PBEsol predicts that Co substituting for Ni (8-fold site) in YbNi5 (P6/mmm) (1 in 30) has a spin polarisation near the Fermi level of -42.70 % and a largest spin moment on one atom of 1.553 μB. r²SCAN gives Fe(In) (site 2 of 2) in InSb-IV (Cmcm) (1 in every 12 substituted) a spin polarisation near the Fermi level of -5.27 %, a net spin moment of the cell of 3.435 μB and a largest spin moment on one atom of 3.273 μB. r²SCAN gives the intermetallic CrIr3 (111) surface (Pm-3m) (4.4-Å-thick slab) (remark: doubtful) a spin polarisation near the Fermi level of 28.05 %. LDA predicts that the intermetallic Rh3Ni (111) surface (Pm-3m) (4.3-Å-thick slab) has a spin polarisation near the Fermi level of -1.60 % and a largest spin moment on one atom of 0.576 μB. HSE06 gives Ru substituting for Mn in PtMn (P4/mmm) (1 in 16) a spin polarisation near the Fermi level of -0.42 %, a net spin moment of the cell of 1.72 μB and a largest spin moment on one atom of 4.276 μB. r²SCAN predicts that the intermetallic Fe5Co3PdNi (110) surface (P4mm) (7.6-Å-thick slab) (remark: doubtful) has a spin polarisation near the Fermi level of -42.95 %. r²SCAN gives the (110) surface of NiCu3 (P4/mmm) (3.5 Å film) a spin polarisation near the Fermi level of -58.75 % and a largest spin moment on one atom of 0.730 μB. r²SCAN predicts that the intermetallic NiAg2Al5 (11-20) surface (R3m) (4.3-Å-thick slab) has a spin polarisation near the Fermi level of -1.86 % and a largest spin moment on one atom of 0.599 μB. r²SCAN predicts that Ti(Zr) in intermetallic Mg2ZrNi9 (R-3m) (1 in every 4 substituted) (remark: doubtful) has a spin polarisation near the Fermi level of -30.19 %, a net spin moment of the cell of 9.727 μB and a largest spin moment on one atom of 0.341 μB. optPBE-vdW predicts that Zr(V) in paramontroseite VO2 (Pnma) (1 in every 8 substituted) has a spin polarisation near the Fermi level of 91.91 % and a net spin moment of the cell of 7.001 μB. r²SCAN predicts that a (001) slab of hafnium tungsten titanium oxide (Hf2WTiO8) (Immm) (10.1-Å-thick slab) (remark: doubtful) has a spin polarisation near the Fermi level of 99.99 % and a largest spin moment on one atom of 1.279 μB. r²SCAN+rVV10 gives Sn(Ir)^{×} in intermetallic Sc3Ir2CoSn3 (P-62m) (simulation box of 27 atoms) a spin polarisation near the Fermi level of 0.12 %, a net spin moment of the cell of 0.976 μB and a largest spin moment on one atom of 0.890 μB. r²SCAN predicts that V substituting for Ni in Ni (Fm-3m) (1 in 27) has a spin polarisation near the Fermi level of -67.96 % and a largest spin moment on one atom of 0.796 μB. LDA predicts that the intermetallic CoPd5 (100) surface (Cmmm) (7.6-Å-thick slab) (remark: doubtful) has a spin polarisation near the Fermi level of -51.84 %. PBEsol predicts that strontium cerium iodide (SrCeI4) (C2/c) has a spin polarisation near the Fermi level of 84.29 % and a largest spin moment on one atom of 1.241 μB. PBEsol gives Ir(Co) (13-fold site) in intermetallic Ti3Co2 (P4/mmm) (1 in every 16 substituted) a spin polarisation near the Fermi level of 9.62 %. r²SCAN gives a (110) slab of neptunium telluride (NpTe) (Fm-3m) (10.8-Å-thick slab) a spin polarisation near the Fermi level of 61.66 % and a largest spin moment on one atom of 4.365 μB. r²SCAN predicts that a (010) slab of iron rhodium sulfide (FeRhS4) (P2_1/c) (11.0-Å-thick slab) has a spin polarisation near the Fermi level of -16.93 % and a largest spin moment on one atom of 0.903 μB. PBEsol predicts that Sc(Ti) in γ′-Co3Ti (1 in every 8 substituted) (remark: doubtful: the cells may be in different spin or electronic states, so their differences needn't come from the stated change) has a spin polarisation near the Fermi level of -46.40 %, a net spin moment of the cell of 20.77 μB and a largest spin moment on one atom of 1.022 μB. r²SCAN predicts that the intermetallic RhCo2Ni (100) surface (I4/mmm) (3.6-Å-thick slab) has a spin polarisation near the Fermi level of -47.68 % and a largest spin moment on one atom of 2.140 μB. PBEsol predicts that Zn(Ni) in rock-salt NiO (1 in every 16 substituted) (remark: not the ground state; doubtful) has a spin polarisation near the Fermi level of -18.34 %. PBEsol predicts that Zn(Au) in intermetallic Pd2NiAu (P4/mmm) (1 in every 8 substituted) (remark: doubtful: the average over energy may be far from the value at the Fermi level itself, and can even change the other way) has a spin polarisation near the Fermi level of -47.79 %. TM gives Heusler Co2FeGe (remark: doubtful) a spin polarisation near the Fermi level of -59.52 %. HSE06 gives Mn(Ti) (site 2 of 2) in intermetallic Ti2AgAl3 (P3m1) (1 in every 8 substituted) a spin polarisation near the Fermi level of 3.46 %, a net spin moment of the cell of 4.558 μB and a largest spin moment on one atom of 4.233 μB. PBEsol gives Ti substituting for Zr in Ba2ScZrO6 (Fm-3m) (1 in 4) a spin polarisation near the Fermi level of -28.60 %, a net spin moment of the cell of 3.377 μB and a largest spin moment on one atom of 0.196 μB. r²SCAN gives a (100) surface slab of intermetallic TaNb8 (approx. thickness 10 Å, Cr instead of the outermost Nb) a spin polarisation near the Fermi level of -4.44 % and a largest spin moment on one atom of 3.495 μB. PBEsol gives Pt4NiAu (P4/mmm) (remark: doubtful) a spin polarisation near the Fermi level of -9.47 %. HSE06 predicts that Al(Ga) in GaNi2GeO6 (R3) (1 in every 4 substituted) has a spin polarisation near the Fermi level of 100 % and a net spin moment of the cell of 12 μB. v2-sregTM gives Fe substituting for Mo (15-fold site) in Mo4Ni3 (Cmmm) (1 in 16) a spin polarisation near the Fermi level of -5.99 %, a net spin moment of the cell of 5.222 μB and a largest spin moment on one atom of 2.604 μB. r²SCAN predicts that a (11-20) slab of platinum iron oxide (PtFeO2) (R-3m) (6.9-Å-thick slab) has a spin polarisation near the Fermi level of 18.81 % and a largest spin moment on one atom of 3.934 μB. HSE06 predicts that V substituting for Ni in L12 Ni3Sn (Pm-3m) (1 in 24) has a spin polarisation near the Fermi level of 30.97 % and a largest spin moment on one atom of 1.900 μB. PBEsol predicts that the (110) surface of CoCu3Al4 (P4/mmm) (4.1 Å film) (remark: doubtful) has a spin polarisation near the Fermi level of -27.49 %.